cubic perovskite SrNbO3 in Pm-3m, cubic, (001) plane strained biaxially by -1%; GGA-PBE; calculated band gap: 0.00 eV